Calculated properties

Q: What does GGA-PBEsol give for the aluminum vacancy at a C15-structured Al₂Ca surface with (100) orientation and an outermost Ca layer (ideal surface with the energetically preferred termination) (remark: the same calculation in r2SCAN missed its lab check on pure metals' adatoms; its lowest form is Ca vacancy plus Ca on Al's site; this ideal face wouldn't be stable in equilibrium)?
A: The migration barrier (along the faster of two perpendicular surface axes) is 0.74 eV, the activation energy of diffusion, formation plus migration (along the faster of two perpendicular surface axes, stoichiometric crystal at 300 °C) is 1.15 eV, the migration barrier counted from the lowest metastable state on its path (along the faster of two perpendicular surface axes) is 0.62 eV, the migration barrier (along the slower of two perpendicular surface axes) is 1.68 eV, the activation energy of diffusion, formation plus migration (along the slower of two perpendicular surface axes, stoichiometric crystal at 300 °C) is 2.09 eV and the migration barrier counted from the lowest metastable state on its path (along the slower of two perpendicular surface axes) is 1.56 eV.

Task: estimate the r²SCAN result for an O atom (bonded to 3 Ga; 3.44 Å from the defect) at an O vacancy holding one H (charge -1; as H on metal; the missing O was bonded to 3 Ga; nearest metals Ga at 1.6 Å, Ga at 1.8 Å, Ga at 2.1 Å, Ga at 3.4 Å and Ga at 3.4 Å) in non-crystalline Ga-Zn oxide of metal composition Ga:Zn = 5:1 (remark: such values missed their lab check; a learned potential made the glass; metals trap two of the electrons, and in HSE06 such forms are almost never as stable as charge +1).
Answer: quadrupole coupling C_Q of ¹⁷O 5.95 MHz and field-gradient asymmetry η 0.34

Task: estimate the r²SCAN-D4//ωB97X-D3(BJ) result for the MoO₂(C₂H₅)Br···Zn(C₂H₅)Br product complex formed by gas-phase ligand exchange between MoO₂Br₂ and Zn(C₂H₅)₂ (multiplicity = 1) (remark: not checked against measurements).
Answer: enthalpy at 298 K relative to the separated reactants -98.5 kJ/mol

Q: What does r²SCAN+rVV10 give for CoCp2 adsorbed on amorphous SiO2 with 4.1 OH per nm² (non-dissociative adsorption, θ = 0.69 nm⁻²) (remark: one small patch, and a learned potential made the glass; the surface is metastable, as it has a lower form)?
A: The net Bader charge on the adsorbate is 0.07 e, the vacuum level shift on adsorption is -0.11 eV and the magnitude of the adsorbate's Hirshfeld spin moment is 0.98 μB.

Q: What does r²SCAN on HSE06 geometries give for an As(Si) center in β-silicon nitride (charge 0, spin 1/2, about Cs symmetry, nucleus: As with 4 N at 1.84 to 1.93 Å, part of the defect and with the most spin) (remark: this charge is never the stable one)?
A: The quadrupole coupling eQVzz/h of ⁷⁵As is -48.2 MHz and the net spin on the atom (in its Voronoi cell) is 0.300 electrons.

Task: estimate the PBE0-D3(BJ)//ωB97X-D3(BJ) result for the gas-phase dissociation Ir(NMe2)3 → Ir(NMe2)2 + NMe2 (remark: not checked against measurements).
Answer: bond dissociation energy at 0 K 2.95 eV

Task: estimate the r²SCAN + Boltzmann transport result for Al-terminated θ-CuAl2(110) roughened by 0.5 monolayer of its own atoms on random lattice sites (mean of 2 samples, cut with its top layer 1.35 Å above the next (Al) layer, termination variant 1, 163 Å² surface cell) (remark: this method missed its lab check on pure metals).
Answer: diffuseness 1 - p of electron scattering (share of drift momentum lost, 0 if specular) 0.907, added resistivity times thickness per surface of a thick film (averaged over current directions) 11.88 μΩ cm nm, added resistivity times thickness per surface of a thick film (current along [001]) 11.11 μΩ cm nm and added resistivity times thickness per surface of a thick film (current along [1-10]) 12.64 μΩ cm nm

Q: What does DD-r²SCAN give for an As(O) center in β-gallium oxide [C2/m, #12] (on O bonded to 3 Ga at 1.91 Å on average, magnetization 1 μB per cell at charge 0 and 0 μB per cell at charge -1) (remark: one charge is never the lowest (negative U))?
A: The mass-weighted displacement ΔQ between the charge states (0/-1) is 3.54 amu^½ Å and the largest displacement of an atom between the charge states (0/-1) is 0.25 Å.

Task: estimate the B2GP-PLYP-D3(BJ)//ωB97X-D3(BJ) result for the gas-phase dissociative electron attachment e⁻ + WF5(OEt) → WF4(OEt)⁻ + F (remark: not checked against measurements).
Answer: thermochemical threshold energy at 0 K 3.41 eV

Q: What does PBEsol on HSE06 geometries give for the Vac(Ge)–Fᵢ center in zinc-blende Si₀.₅Ge₀.₅ (an ordered alloy, charge -2, spin 1/2, about Cs symmetry, nucleus: Si with 4 Ge at 2.40 Å, 6.13 Å from the atom with the most spin, mean of 2 alike) (remark: the isotropic part lacks core polarization)?
A: The isotropic ²⁹Si hyperfine coupling a is -10.9 MHz and the axial ²⁹Si hyperfine coupling b (A∥ = a + 2b) is -0.99 MHz.

Q: What does HSE06-D3(BJ)//r²SCAN+rVV10 give for a neutral P atom on Si's site in hydrogen-passivated silicon (001) 2×1 surface at +1.5% strain parallel to the surface (slab model with a 2.44 nm² lateral cell) (remark: r2SCAN+rVV10 missed its lab check; its electronic state is in doubt)?
A: The segregation energy from the ninth atomic layer to the sixth atomic layer (negative if favourable) is -0.02 eV and the segregation energy from the ninth atomic layer to the top atomic layer, with that site's H gone to the gas as ½ H2 (negative if favourable) is -0.60 eV.

Task: estimate the DLPNO-CCSD(T)/CBS//B3LYP-D4 plus ωB97M-V/SMD solvation result for water-induced Si–Si bond scission in the Si(OH)₂F-SiH₃ cluster model of silicon in aqueous solution (3 additional explicit water molecules, pure water, associative mechanism) (remark: this method missed its lab check).
Answer: Gibbs energy of the reactant complex relative to the separated reactants (25 °C) 10.6 kJ/mol, Gibbs energy of the first transition state relative to the separated reactants (Si-O forms and H transfer, 25 °C) 66.0 kJ/mol, Gibbs energy of the intermediate relative to the separated reactants (adduct, 25 °C) 61.6 kJ/mol, Gibbs energy of the second transition state relative to the separated reactants (Si-Si breaks and 3 H transfers, 25 °C) 98.3 kJ/mol and Gibbs energy of the product complex relative to the separated reactants (25 °C) -104.4 kJ/mol